formula & symmetry & case & method & remark & result \\
\hline
reaction H2* + Br* → HBr* + H* on Si-terminated C49-TiSi2(021) (axes a < c < b) & - & - & RPBE//rev-vdW-DF2 & not checked against measurements & energy of reaction with all species adsorbed separately 0.85 eV \\
the reaction SiOH* → OH* + Si* on Si-terminated hexagonal MoSi2(10-11) & - & - & RPBE//rev-vdW-DF2 & - & forward activation barrier from the adsorbed reactant 0.97 eV \\
CuAu-ordered GaAlAs2 & P-4m2 & B_i center, alloy with ordered site occupancies & r²SCAN & - & Bader charge on B for defect charge state q = +1 0.02 e; Bader charge on B for defect charge state q = -1 -0.36 e \\
the aqueous cleavage of the Si-Ge bond of SiH2(GeH3)-GeH3 (a cluster model of SiGe) by HF & - & 3 further explicit waters, etchant at 1 mol/L, an alternative to the lowest path found, associative path & r²SCAN-D4/SMD//B3LYP-D4 & this method missed its lab check; ωB97M-V's barriers for Ge and SiGe are far above those from measured etch rates & Δ‡G at 25 °C (greatest increase from the reactants or any preceding local minimum) 95.7 kJ mol⁻¹ \\